Simulation summary

IrSi (Pnma, No. 62), Ruᵢ migration, cell setting with b < a < c by PBEsol on r2SCAN geometries (remark: not checked against measurements) → activation energy for migration in the [010] direction 1.80 eV, migration energy for three-dimensional diffusion 2.59 eV, highest saddle-point energy along the Ru diffusion path relative to bulk Ru 4.14 eV
OsAl (Pm3̄m, No. 221), vacancy-mediated migration of Ni, on the Os sublattice, in a pair with one Os vacancy by r²SCAN (remark: not checked against measurements; an upper bound; activation energies built on it missed their lab check) → migration energy for three-dimensional diffusion 3.03 eV, peak energy of the highest impurity–vacancy exchange step, measured from the most strongly bound impurity–vacancy pair 2.30 eV